Within r²SCAN, the barium silver rhenium oxide Ba$_2$AgReO$_6$ (space group Fm$\bar{3}$m) is found to have an energy of formation of -2.19 eV/atom.